First-principles data

BaSrLaBiO$_{6}$ (space group P-1) by r2SCAN meta-GGA -> electron effective mass in a direction tilted 10 degrees from the perpendicular to the ab plane 0.54 m_e, effective electron mass at 11° to the [110] direction 0.62 m_e, effective electron mass at 15° to the [1−10] direction 0.68 m_e
CaMg$_{2}$SnCl$_{8}$ (calcium magnesium tin chloride) (space group P2/m) by r²SCAN+rVV10 -> m$_{e}$* at 11° from c 1.2 m_e, m$_{e}$* (11° from a*) 1.8 m_e, b-axis electron effective mass 30 m_e
Rb$_{2}$KHgF$_{5}$ (rubidium potassium mercury fluoride) (space group Immm) by r2SCAN meta-GGA -> electron m* (∥ a) 0.60 m_e, m$_{e}$* along c 0.70 m_e, b-axis electron effective mass 0.80 m_e
Ba$_{2}$MnSe$_{3}$ (barium manganese selenide) (space group Cmcm) by r²SCAN+rVV10 -> electron m* (∥ a) 0.41 m_e, b-axis electron effective mass 0.70 m_e, m$_{e}$* along c 0.74 m_e
K2CaUS4 (space group P2/m) by r²SCAN+rVV10 -> electron m* (∥ a) 2.0 m_e, b-axis electron effective mass 2.3 m_e
CaTi$_{2}$SnO$_{6}$ (calcium titanium tin oxide) (space group Amm2) by r2SCAN meta-GGA -> electron m* (∥ a) 0.99 m_e, b-axis electron effective mass 1.1 m_e, m$_{e}$* along c 30 m_e
K$_{3}$ErY$_{2}$Se$_{6}$ (potassium erbium yttrium selenide) (space group C2/m) by r²SCAN+rVV10 -> electron m* (∥ a) 0.47 m_e, b-axis electron effective mass 0.47 m_e, electron effective mass perpendicular to the ab plane 0.73 m_e
BaAgI3 (space group C2/m) by r²SCAN+rVV10 -> m$_{e}$* at 23° from c 0.56 m_e, electron mass transverse to that direction 0.48 m_e
PmLuSe3 (space group Cmcm) by r²SCAN+rVV10 -> electron m* (∥ a) 0.37 m_e, m$_{e}$* along c 0.64 m_e, b-axis electron effective mass 0.85 m_e
RbPrSeS (space group R3m) by r²SCAN+rVV10 -> electron effective mass in the ab plane 0.49 m_e, m$_{e}$* along c 0.72 m_e
Cs$_{2}$ThPu$_{3}$O$_{12}$ (cesium thorium plutonium oxide) (space group C2/m) by r2SCAN meta-GGA -> b-axis electron effective mass 2.5 m_e, electron effective mass in a direction tilted 3 degrees from the perpendicular to the ab plane 4.6 m_e, electron effective mass along a direction 3° from [100] 33 m_e
MgMn$_{4}$Ta$_{4}$Nb$_{4}$O$_{24}$ (space group P1) by r²SCAN+U -> effective electron mass at 19° to the [1−10] direction 3.0 m_e, m$_{e}$* (22° from a*) 3.1 m_e
Cs$_{2}$GeCl$_{4}$ (space group I4/mmm) by r²SCAN+rVV10 -> electron effective mass in the ab plane 0.23 m_e, m$_{e}$* along c 8.3 m_e
C$_{9}$H$_{11}$CdCl$_{2}$NO$_{6}$ (space group P-1) by r²SCAN+rVV10 -> electron effective mass along a direction 25° from [100] 2.7 m_e, m$_{e}$* at 16° from c 7.8 m_e, conduction-band effective mass 9° off the ac-plane normal 17 m_e
Pb$_{2}$VO(PO$_{4}$)$_{2}$ (space group P2$_{1}$/c) by r²SCAN+U -> b-axis electron effective mass 9.0 m_e
Mg$_{3}$B$_{7}$O$_{13}$F boracite by r2SCAN meta-GGA -> electron effective mass in the ab plane 0.76 m_e, m$_{e}$* along c 0.77 m_e